{"compound": "Mg4SnSb", "space_group": "P4/mmm, no. 123", "method": "revTPSS", "formation energy per atom [eV per atom]": -0.2}
{"compound": "Zr3AlC", "space_group": "Pm-3m", "method": "LAK", "formation energy per atom [eV per atom]": -0.6}
{"compound": "CsRbLiBi", "space_group": "P2_1/m, no. 11", "method": "r²SCAN", "remark": "doubtful", "average ε∞": 6.213, "directionally averaged long-wavelength refractive index": 2.493}
{"compound": "CdCoS2", "space_group": "P-4m2, no. 115", "method": "r2SCAN+rVV10", "remark": "not the ground state", "formation energy per atom [eV per atom]": -0.4}
{"compound": "GaAl3As4", "space_group": "P2/m, no. 10", "method": "LDA", "remark": "doubtful: it includes the strain energy of another functional's geometry", "formation energy per atom [eV per atom]": -0.2}
{"compound": "ZnIn2SnO6", "space_group": "R3", "system": "-2.4% uniaxial strain along [0001]", "method": "r2SCAN+rVV10", "V/N [Å3/atom]": 12}
{"compound": "CsRbSr2P2", "space_group": "P4mm, no. 99", "method": "PET-MAD-S 1.6 (machine-learned potential)", "bulk elastic modulus [GPa]": 20}
{"compound": "ZrSe5", "space_group": "Cmcm, no. 63", "system": "-0.8% uniaxial strain along [001]", "method": "rVV10", "V/N [Å3/atom]": 27}
{"compound": "BeHg4Se5", "space_group": "I-4, no. 82", "method": "MS2", "remark": "doubtful: it includes the strain energy of another functional's geometry", "formation energy per atom [eV per atom]": -0.3}
{"compound": "dinickel boride (Ni2B)", "space_group": "I4/mcm, no. 140", "system": "+1.2% uniaxial strain along [001]", "method": "HSE06", "lowest zone-centre optic mode frequency (negative when imaginary) [1/cm]": 121.4}
{"compound": "K2PdSe2", "space_group": "Immm, no. 71", "method": "PBEsol", "remark": "doubtful", "average ε∞": 6.680, "directionally averaged long-wavelength refractive index": 2.584}
{"compound": "HfTiGe2O8", "space_group": "I-4, no. 82", "method": "r²SCAN", "V/N [Å3/atom]": 10}
{"compound": "Pb5SSe3Te", "space_group": "I4mm, no. 107", "method": "GFN1-xTB (tight binding)", "V/N [Å3/atom]": 27}
{"compound": "Sc3IrGa5", "space_group": "P-62m, no. 189", "method": "r²SCAN", "V/N [Å3/atom]": 17}
{"compound": "NaF2H", "space_group": "P6_3/mmc, no. 194", "method": "PBEsol", "computed lowest direct band-gap energy E_dir [eV]": 6.898}
{"compound": "KRb2ScCl6", "space_group": "R-3", "method": "PBEsol", "formation energy per atom [eV per atom]": -2.1}
{"compound": "Nb2W2RuC5", "space_group": "P3m1, no. 156", "method": "WC", "electronic density of states near the Fermi level (within about 0.2 eV) [states/eV per atom]": 0.362}
{"compound": "Ca4SnTe5", "space_group": "I4/mmm, no. 139", "method": "r2SCAN+SOC", "reciprocal of the direction-averaged inverse hole effective mass [m_e]": 0.095}
{"compound": "K2TiTaO6", "space_group": "Fm-3m, no. 225", "method": "HSE06", "V/N [Å3/atom]": 12}
{"compound": "GaAl3PAs3", "space_group": "Amm2, no. 38", "system": "-3% biaxial strain in the (001) plane", "method": "r²SCAN", "lattice parameter a [Å]": 3.857, "unit-cell parameter b [Å]": 7.713, "unit-cell edge length c [Å]": 11.55, "density [g/cm^3]": 3.929, "mean nearest-neighbour distance [Å]": 2.389, "minimum first-shell distance around As [Å]": 2.409}
{"compound": "VTaC2", "space_group": "R-3m, no. 166", "system": "on the lattice of HfTaC2", "method": "r2SCAN-L", "electronic density of states near the Fermi level (within about 0.2 eV) [states/eV per atom]": 0.532, "Fermi velocity averaged over the Fermi surface [10⁵ m/s]": 3.838}
{"compound": "Hf3MoZr2C2N4", "space_group": "Amm2, no. 38", "method": "PET-OMat-S (machine-learned potential)", "G_Hill [GPa]": 150.9, "Young's modulus (Voigt–Reuss–Hill average) [GPa]": 376.3, "largest normal-mode wavenumber at the simulation cell's Brillouin-zone center [1/cm]": 631.8, "νH": 0.247, "longitudinal wave velocity of the polycrystalline aggregate [km/s]": 6.565, "S-wave velocity of the polycrystalline material [km/s]": 3.808}
{"compound": "CdIn2GeO6", "space_group": "R-3", "method": "SCAN", "remark": "doubtful: it includes the strain energy of another functional's geometry", "formation energy per atom [eV per atom]": -1.7}
{"compound": "Ba2SSe", "space_group": "R-3m, no. 166", "system": "-0.8% uniaxial strain along [0001]", "method": "HLE16", "computed lowest direct band-gap energy E_dir [eV]": 3.592}
{"compound": "BaPt2Al2", "space_group": "I4/mmm", "method": "r²SCAN", "resistivity ρ at 300 K [μΩ-cm]": 15}
{"compound": "beta-niobium hemicarbide", "space_group": "P-31m, no. 162", "method": "r²SCAN", "lattice parameter a [Å]": 5.431, "unit-cell edge length c [Å]": 4.948, "density [g/cm^3]": 7.797, "mean nearest-neighbour distance [Å]": 2.188, "avg. distance from Nb to its 3 NNs [Å]": 2.194, "experiment": "a = 5.417, c = 4.972 Å (hexagonal); Nb2C (Fe2N type, P63/mmc): density 7800 kg/m³"}
{"compound": "Ti5Zr", "space_group": "P-62m, no. 189", "method": "r2SCAN+rVV10", "electronic density of states near the Fermi level (within about 0.2 eV) [states/eV per atom]": 0.993}
{"compound": "BaCu2Ga2", "space_group": "I4/mmm, no. 139", "method": "r²SCAN", "c-axis resistivity–mean free path product [10⁻¹⁶ Ω m²]": 25.83}
{"compound": "TiHf2NbC4", "space_group": "Pmm2, no. 25", "method": "r2SCAN+SOC", "formation energy per atom [eV per atom]": -1.0}
{"compound": "NaAgSe", "space_group": "Cmme, no. 67", "method": "PBEsol", "V/N [Å3/atom]": 27}
{"compound": "ScCu2GaO4", "space_group": "P-3m1, no. 164", "method": "LDA", "remark": "doubtful", "reciprocal of the direction-averaged inverse hole effective mass [m_e]": 0.982}
{"compound": "Be4Te3O", "space_group": "P-43m", "method": "GFN1-xTB (tight binding)", "longitudinal wave velocity of the polycrystalline aggregate [km/s]": 5.458, "S-wave velocity of the polycrystalline material [km/s]": 3.235, "Debye characteristic temperature from elastic data [K]": 407.0}